First-principles data

Q: What does PET-MAD-S 1.6 (machine-learned potential) give for Ga3In2P3S3 (Pmm2, No. 25)?
A: The shear modulus (Hill average) is 26.73 GPa, the Young's modulus (Hill average) is 67.70 GPa, the Poisson's ratio (Hill average) is 0.267, the longitudinal speed of sound in a polycrystal is 4.525 km/s, the transverse speed of sound in a polycrystal is 2.553 km/s and the elastic Debye temperature is 296.8 K.

Q: What does Stillinger-Weber (force field) give for Cd4Hg2Se5Te (Cm)?
A: The shear modulus (Hill average) is 24.85 GPa, the Young's modulus (Hill average) is 64.09 GPa, the highest zone-centre vibration of the computed cell is 249.8 cm⁻¹, the Poisson's ratio (Hill average) is 0.289, the longitudinal speed of sound in a polycrystal is 3.561 km/s and the transverse speed of sound in a polycrystal is 1.938 km/s.

Q: What does DFT-PBEsol give for AlScTe3 (R-3, No. 148)?
A: The shear modulus (Hill average) is 22.98 GPa, the Young's modulus (Hill average) is 57.96 GPa, the elastic constant C11 is 70.64 GPa, the elastic constant C12 is 23.07 GPa, the elastic constant C13 is 25.68 GPa and the elastic constant C33 is 73.78 GPa.

Task: estimate the DFT-PBEsol result for CdMg2O3 (P2/m, No. 10).
Answer: shear modulus (Hill average) 83.12 GPa, Young's modulus (Hill average) 211.0 GPa, Poisson's ratio (Hill average) 0.269, longitudinal speed of sound in a polycrystal 7.002 km/s, transverse speed of sound in a polycrystal 3.935 km/s and elastic Debye temperature 590.2 K

Task: estimate the DFT-PBEsol result for RbCsBrI (P4/mmm, No. 123).
Answer: shear modulus (Hill average) 5.32 GPa, Young's modulus (Hill average) 13.80 GPa, elastic constant C11 17.52 GPa and elastic constant C12 12.34 GPa

Q: What does MACE-MPA-0 (machine-learned potential) give for Y2Ba2O5 (C2/m, No. 12)?
A: The shear modulus (Hill average) is 38.89 GPa, the Young's modulus (Hill average) is 102.9 GPa, the Poisson's ratio (Hill average) is 0.323, the longitudinal speed of sound in a polycrystal is 5.209 km/s, the transverse speed of sound in a polycrystal is 2.667 km/s and the elastic Debye temperature is 339.6 K.

Task: estimate the SevenNet-l3i5 (machine-learned potential) result for ZnAgTi4 (P4/mmm, No. 123).
Answer: shear modulus (Hill average) 21.65 GPa, Young's modulus (Hill average) 61.06 GPa, elastic constant C11 139.5 GPa, elastic constant C12 100.7 GPa, elastic constant C13 112.8 GPa and elastic constant C33 111.4 GPa

Task: estimate the PET-OMat-S (machine-learned potential) result for Au4PtNiCd6 (I4/mmm, No. 139).
Answer: shear modulus (Hill average) 19.15 GPa, Young's modulus (Hill average) 53.98 GPa, highest zone-centre vibration of the computed cell 157.0 cm⁻¹, energy of mixing from Cd3PtAu2 and Cd3NiAu2 in the P4/mmm structure -0.413 meV/atom, Poisson's ratio (Hill average) 0.409 and longitudinal speed of sound in a polycrystal 3.110 km/s

Task: estimate the MACE-MPA-0 (machine-learned potential) result for Ga2BaO4 (Fd-3m, No. 227).
Answer: shear modulus (Hill average) 25.12 GPa, Young's modulus (Hill average) 70.50 GPa, elastic constant C11 134.9 GPa, elastic constant C12 114.9 GPa, elastic constant C44 45.69 GPa and highest zone-centre vibration of the computed cell 650.7 cm⁻¹

Task: estimate the MEAM (force field) result for NiMnCo6Fe8 (Fmmm, No. 69).
Answer: shear modulus (Hill average) 75.95 GPa, Young's modulus (Hill average) 202.6 GPa, highest zone-centre vibration of the computed cell 302.5 cm⁻¹, energy of mixing from Fe4Co3Ni and Fe4Co3Mn in the Pmmm structure -7.389 meV/atom, Poisson's ratio (Hill average) 0.334 and longitudinal speed of sound in a polycrystal 6.119 km/s

Q: What does MACE-MPA-0 (machine-learned potential) give for Ti4MoC4 (I4/m)?
A: The shear modulus (Hill average) is 160.1 GPa, the Young's modulus (Hill average) is 396.1 GPa, the elastic constant C11 is 469.8 GPa, the elastic constant C12 is 139.4 GPa, the elastic constant C13 is 126.3 GPa and the elastic constant C33 is 543.8 GPa.

Q: What does SevenNet-l3i5 (machine-learned potential) give for Pt4Se3S (Pm-3m, No. 221)?
A: The shear modulus (Hill average) is 33.10 GPa, the Young's modulus (Hill average) is 91.95 GPa, the highest zone-centre vibration of the computed cell is 148.9 cm⁻¹, the Poisson's ratio (Hill average) is 0.389, the longitudinal speed of sound in a polycrystal is 3.892 km/s and the transverse speed of sound in a polycrystal is 1.660 km/s.